{"formula": "gas-phase oxidative addition Rh(C2H4)2(acac) + HCl → RhH(C2H4)2(acac)Cl", "case": "acac: acetylacetonate", "xc": "transition-state theory with Eckart tunneling on r2SCAN-D4//ωB97X-D3(BJ)", "remark": "the same calculation in ωB97M-V missed its lab check on rates; may be far slower at low pressure", "log₁₀[k∞(100 °C)/(cm³ molec⁻¹ s⁻¹)]": -17.8, "log₁₀[k∞(200 °C)/(cm³ molec⁻¹ s⁻¹)]": -16.8, "log₁₀[k∞(300 °C)/(cm³ molec⁻¹ s⁻¹)]": -16.1, "log₁₀[k∞(400 °C)/(cm³ molec⁻¹ s⁻¹)]": -15.6}
{"formula": "α-cristobalite SiO2(101) with 4.9 single silanols per nm²", "case": "reaction O-AlMe(OiPr)* + NH2 → O-Al(OiPr)(CH2)* + NH3 (hydrogen abstraction by a radical; following O-H* + AlMe2(OiPr) → O-AlMe(OiPr)* + CH4; the grafted Al is bonded to one O and one OH of the surface), 1.63 nm² cell", "xc": "HSE06-D3(BJ)//r2SCAN+rVV10", "lowest unoccupied orbital energy of the slab on the vacuum scale after the step, once any gaseous product has left [eV]": -2.47}
{"formula": "elementary step CHCHO* + * → C2H2* + O* on Ru(10-11)", "xc": "RPBE//rev-vdW-DF2", "reaction barrier measured from the adsorbed reactant [eV]": 0.62}
{"formula": "gaseous SnH2(CO)", "case": "name: carbonyldihydridotin", "xc": "ωB97M-V//ωB97X-D3(BJ)", "remark": "not checked against measurements", "vertical IE [eV]": 8.60, "adiabatic IP [eV]": 8.15, "adiabatic EA [eV]": 0.72, "anion vertical detachment energy [eV]": 1.24}